Calculated properties

Q: What does r²SCAN give for Sr3Ga4(001) (No. 71) (outermost layer Sr, subsurface Ga)?
A: The Δz of surface Sr (positive away from the slab center) is 0.04 angstrom.